Calculations on the (11-20) rhombohedral Cd2HgO3 surface [R-3m] (5.1 Å film) with HSE06 yield an ionization potential of 5.9 eV. With r2SCAN, we obtain for tetragonal V8Ni [I4/mmm] (remark: without LO-TO splitting) a highest zone-center phonon frequency of 314 cm⁻¹. With r2SCAN+SOC, we obtain for the neutral platinum vacancy (8-fold site) in trigonal LaPt4Ni [P-31m] (36-atom cell) a density of states within about 0.4 eV of the Fermi level of 0.739 states/eV per atom. With PBEsol, we obtain for cadmium on the tin site in orthorhombic Y5Ga2Sn [Fmmm] (1 in 4) (remark: doubtful: it relaxed to a cell whose proportions differ from the given one's by over 8%) a density of states within about 0.4 eV of the Fermi level of 1.107 states/eV per atom. With HSE06, we obtain for the (010) monoclinic Mg2C3 surface [C2/m] (14.0 Å film) an ionization potential of 4.6 eV. Calculations on the (100) orthorhombic BaSrZnP2 surface [Cmc21] (4.2 Å film) with r2SCAN yield an ionization potential of 2.5 eV. With PBEsol, we obtain for monoclinic BaCu2Al [C2/m] a lattice constant a of 7.447 Å, a lattice constant b of 4.302 Å, a lattice constant c of 6.066 Å, a density of 5.457 g/cm³, a mean distance to the nearest neighbour of 2.640 Å and a mean distance from Ba to its 14 nearest neighbours of 3.533 Å. Calculations on the neutral platinum vacancy (site 4 of 4) in tetragonal Ta2Pt9Ag [P4/mmm] (24-atom cell, from the pure elements) with HSE06 (remark: doubtful: it includes the strain energy of another functional's geometry) yield a formation energy of 1.9 eV. Calculations on the (100) orthorhombic ZnTa2O6 surface [Imm2] (8.4 Å film) with HISS yield an ionization potential of 8.5 eV. With HISS, we obtain for the (010) monoclinic SrZnSn2 surface [P21/m] (9.0 Å film) (remark: doubtful: it includes the strain energy of another functional's geometry) a surface energy of 0.6 J/m². Calculations on La2AlInO2 [P4mm] with vdW-DF-C09 (remark: doubtful: it includes the strain energy of another functional's geometry) yield an energy of mixing from LaInO and LaAlO in the P4/nmm structure of 3.387 meV/atom. With PET-OMAD-S (machine-learned potential), we obtain for the neutral zinc vacancy in trigonal BaCaZn2Ge2 [P-3m1] (24-atom cell, from the pure elements) a formation energy of 1.3 eV.